Calculated properties

1. wurtzite GaN with 4.17% Ca and 2.08% Nb on the cation sublattice, stress-free, one quasi-random Ga45Ca2NbN48 cell, single domain: DFT (r2SCAN) (remark: not checked against measurements) e33 0.80 C/m², e31 -0.40 C/m², e15 -0.28 C/m², clamped-film piezoelectric coefficient e31,f -0.63 C/m²
2. gas-phase reaction Zr(vinyl)(OMe)3 → Zr(OMe)3 + vinyl: PBE0-D3(BJ) Zr-C bond distance to the departing ligand in the reactant complex 2.239 Å, Wiberg-Mayer bond order to the leaving group (total) 0.79, relaxed force constant of the bond that breaks 184 N/m, Bader fragment charge of the leaving ligand before dissociation -0.59 e, bond snapping energy (electronic, unrelaxed fragments) 373 kJ mol⁻¹
3. gaseous CrO2Br⁺, singlet, cation of: bromodioxochromium: ωB97X-D3(BJ) (remark: a ground state's spin is unsure) harmonic frequency 1 of 6 (lowest to highest) 206 cm⁻¹, harmonic frequency 2 of 6 (lowest to highest) 224 cm⁻¹, harmonic frequency 3 of 6 (lowest to highest) 372 cm⁻¹, harmonic frequency 4 of 6 (lowest to highest) 498 cm⁻¹, harmonic frequency 5 of 6 (lowest to highest) 1166 cm⁻¹, harmonic frequency 6 of 6 (lowest to highest) 1194 cm⁻¹
4. the aqueous cleavage of the Si-O bond of Si(OH)2F-OSi(OH)3 (a cluster model of SiO2) by HF, 3 further explicit waters, etchant at 1 mol/L, associative path: LC-ωPBE-D3(BJ)/SMD//B3LYP-D4 (remark: this method missed its lab check) reactant-complex free energy at 25 °C, referenced to the free reactants 9.8 kJ mol⁻¹, Gibbs free energy of the first transition state (Si-F bond formation) relative to the separated reactants at 25 °C 40.0 kJ mol⁻¹, G_rel of the 1st intermediate (adduct, T = 25 °C, referenced to separated reactants) 18.3 kJ mol⁻¹, Gibbs free energy of the second transition state (H transfer) relative to the separated reactants at 25 °C 38.2 kJ mol⁻¹, second-intermediate free energy referenced to the free reactants (adduct, 25 °C) 35.8 kJ mol⁻¹, Gibbs free energy change from the isolated reactants to transition state 3 (silicon–oxygen bond scission) at 25 °C 44.8 kJ mol⁻¹
5. aqueous conversion of [Ti(C2H4NO2)2(OH)2] (distorted octahedral, singlet, ligand bound by 2 amine N and 2 carboxyl O) to [TiO(C2H4NO2)2] (square pyramidal, singlet, ligand bound by 2 amine N and 2 carboxyl O), balanced by liquid water; ligand, in any protonation state: glycinate: PBE0-D3(BJ)/SMD//B3LYP-D4 with no outer waters (remark: not checked against measurements) ΔG°(25 °C) 23.3 kJ mol⁻¹
6. amorphous WO3 with an OH density of 4.1 nm⁻², as a model of native W oxide, reaction O-H* + Ru(C6H6)(chd) → O-Ru(chd)(C6H6·H)* (Ru(C6H6)(chd) = (benzene)(1,3-cyclohexadiene)ruthenium), 1.46 nm² cell: HSE06-D3(BJ)//r²SCAN+rVV10 (remark: not checked against measurements; one patch of a glass that a learned potential made) energy of the adsorbed products relative to the separated reactants -0.93 eV
7. H-doped In2O3 (Ia-3, 9.5×10²⁰ cm⁻³, 2.08% of O sites substituted), periodic array of neutral dopants, at the undoped r2SCAN lattice, no spin-orbit coupling: TASK on r²SCAN geometries (remark: the same calculation in HSE06 missed its lab check) theoretical carrier-induced bandgap shift at matched electron density (undoped host, uniform neutralising background) -0.053 eV, optical band gap widening (undoped host, same electron concentration, jellium background) 1.084 eV, conductivity effective mass of the undoped host with an equal electron concentration in jellium 0.395 mₑ, bare free-carrier plasmon energy of the impurity-free host with the same number of added electrons in jellium 1.83 eV
8. adsorbate-free Mo(110), S atom (bonded to 2 C, and to Mo of the surface) of intact adsorbed thiophene, coverage 0.89 per nm²: r²SCAN on r²SCAN+rVV10 geometries (remark: at best metastable, as a reacted form is lower) Q_Bader of S (ground state) -0.05 e, final-state Bader charge of S, including the core-hole charge -0.17 e, Bader electron gain ΔN of the adsorbate in response to core ionization (overestimates the transferred charge) 0.84
9. a free-standing (100) film of 8 cation layers cut from polar orthorhombic (Pca21) Hf0.5Zr0.5O2, polar axis c, Hf and Zr in alternate planes, with 2 H2O taken up on each face per 26 Å² cell: r²SCAN+rVV10 (remark: the same calculation in HSE06 missed its lab check; sensitive to the arrangement of H; the k-mesh can miss a band edge) bulk-referenced ionization potential of the positively polarized surface 6.03 eV, E_vac − E_VBM(bulk) at the negative polar surface 6.47 eV
10. beryllium–boron neutral-atom pair in isolation, lowest electronic state found, head-on collision, by centre-of-mass energy: scalar-relativistic ωB97M-V (remark: not checked against measurements) internuclear separation at closest approach for E = 1 eV 1.374 Å, internuclear separation at closest approach for E = 3 eV 1.245 Å, internuclear separation at closest approach for E = 10 eV 1.015 Å, internuclear separation at closest approach for E = 30 eV 0.718 Å, internuclear separation at closest approach for E = 100 eV 0.4472 Å, internuclear separation at closest approach for E = 300 eV 0.2817 Å
11. B1 MgO, Pt_Mg: DD-RSH-CAM nearest-neighbor Pt-O distance (charge state +2) 2.00 Å, Pt off-site displacement, q = +2 0.01 Å, nearest-neighbor Pt-O distance (charge state +1) 2.05 Å, Pt off-site displacement, q = +1 0.00 Å, nearest-neighbor Pt-O distance (charge state 0) 2.22 Å, Pt off-site displacement, q = 0 0.00 Å
12. wurtzite ZnO [P63mc], As on O's site, charge 0, spin 1/2, about Cs symmetry: r²SCAN on HSE06 geometries total arsenic spin population 0.49 electrons, total oxygen spin population 0.30 electrons, total zinc spin population 0.21 electrons
13. orthorhombic TiNiSi [Pnma], r2SCAN structure, axes b < a < c: DFT (PBEsol) Sharvin conductance per unit area through the (111) plane 0.0791 ×10¹⁵ S/m²
14. clean (0001)-oriented α-Al2O3 surface, Cl atom (in Cl3Hf; bonded to Hf) of the adsorbed product of the step HfCl4 → HfCl3* + Cl*, coverage 0.73 per nm²: PBEsol ΔSCF on r²SCAN+rVV10 geometries (remark: its lab check passed, but had no case like this; the product may have lower forms) Cl 2p3/2 core-electron binding energy (CEBE) from the adsorbate-free substrate's vacuum level on a scale anchored to one measured line 203.49 eV
15. the gas-phase reaction HfCl(OMe)3 → HfCl(OMe)2 + OMe: PBE0-D3(BJ) Hf-O bond distance to the departing ligand in the reactant complex 1.898 Å, Wiberg-Mayer bond order to the leaving group (total) 1.02, relaxed force constant of the bond that breaks 434 N/m, Bader fragment charge of the leaving ligand before dissociation -0.64 e, bond snapping energy (electronic, unrelaxed fragments) 516 kJ mol⁻¹
16. 6-atom Rh cluster on bare β-Mo2N(001), lowest flat-lying form: DFT (PBEsol) (remark: the flat form isn't level) shortest Rh-Rh internuclear distance in the cluster 2.58 Å, distance to the nearest surface N atom 1.92 Å, total Bader charge of the cluster -2.39 e, cluster-projected net spin moment, Hirshfeld scheme 0.0 Bohr magnetons, cluster–support adhesion energy, E_adh (gas-phase cluster fixed in the adsorbed geometry as reference, positive for binding) 23.09 eV
17. gas-phase dissociative ionization e⁻ + SiMe3(vinyl) → SiMe3⁺ + C2H3 + 2 e⁻: PBE0-D3(BJ)//ωB97X-D3(BJ) (remark: not checked against measurements) reaction threshold energy from thermochemistry at 0 K 10.35 eV
18. clean ruthenium (0001) surface, reaction Ru(PhEt)(Et-chd) → Ru(PhEt)* + Et-chd* (Ru(PhEt)(Et-chd) = (1-ethyl-1,4-cyclohexadiene)(ethylbenzene)ruthenium) at a full inhibitor layer of ethanol (bound by EtOH → C2H5O* + ½ H2; 5.7 per nm²), 1.57 nm² cell, gas at 10 Pa: transition-state theory on r²SCAN+rVV10 (remark: not checked against measurements; from a constrained structure, not a true saddle; the inhibitors move aside, over an unknown barrier; with estimated vibrations) log10 of the prefactor of the reaction from the adsorbed state in s⁻¹ at 250 °C 15.0, log10 of the rate constant from the adsorbed state in s⁻¹ at 250 °C -31.8
19. amorphous In-Ga-Zn oxide (In:Ga:Zn = 1:3:6), O atom (bonded to 1 Ga and 2 Zn; 3.03 Å from the defect) at an O vacancy holding one H (charge +1; as H on metal; the missing O was bonded to 1 Ga and 3 Zn; nearest metals Zn at 1.7 Å, Zn at 1.9 Å, Zn at 2.2 Å, Ga at 2.9 Å and Zn at 2.9 Å): DFT (r2SCAN) (remark: such values missed their lab check; a learned potential made the glass) ¹⁷O quadrupolar coupling constant C_Q 5.59 MHz, quadrupolar asymmetry parameter η_Q 0.08
20. amorphous In-Ga-Zn oxide (In:Ga:Zn = 2:1:1), Ga atom (bonded to 4 O; 3.70 Å from the defect) at interstitial H (charge -1; as H on metal; nearest metals Ga at 1.9 Å, In at 2.0 Å, Zn at 2.5 Å, In at 3.0 Å and In at 3.1 Å): DFT (r2SCAN) (remark: such values missed their lab check; a learned potential made the glass; usually not the lowest form at this charge) ⁷¹Ga quadrupole coupling constant (C_Q) 15.6 MHz, quadrupolar asymmetry parameter η_Q 0.64
21. dissociation step *CCHCO → *CHC + *CO on the (111) facet of Ir: rev-vdW-DF2 C–C distance at the transition state (breaking bond) 2.06 Å, imaginary frequency of the transition state (magnitude, rigid slab) 592 cm⁻¹, net Bader charge on the adsorbate in the activated complex -0.52 e, zero-point energy correction to the forward activation energy -0.09 eV
22. Si atom adsorbed on the Si termination of MnP-type IrSi(011), ideal cut, lowest-energy termination: DFT (r2SCAN) (remark: not checked against measurements; the perfect crystal would probably distort at 0 K; the crystal distorts easily, so it may depend on the cell) hTST prefactor for jumps across [100] 1.3 THz, magnitude of the imaginary frequency at the saddle point, across [100] 2.3 THz
23. clean cobalt (0001) surface, bis(ethylcyclopentadienyl)ruthenium adsorbed on a full inhibitor layer of (dimethylamino)trimethylsilane (bound by SiMe3(NMe2) → SiC5H14N* + ½ H2; 2.0 per nm²), 1.47 nm² cell, gas at 10 Pa: transition-state theory on rev-vdW-DF2//r²SCAN+rVV10 (remark: not checked against measurements; with estimated vibrations) log10(equilibrium coverage) of the molecularly adsorbed species at 250 °C, as a fraction of sites and with reactions neglected -7.6
24. MnP-type NiSi [Pnma], B_Si: DFT (r2SCAN) (remark: not checked against measurements) minimum principal component of the elastic dipole tensor (positive = expansive) -10.3 eV, median of the three elastic dipole tensor eigenvalues (positive when the crystal tends to expand) -8.4 eV, largest eigenvalue of the defect force-dipole tensor (positive when the defect expands the lattice) -4.8 eV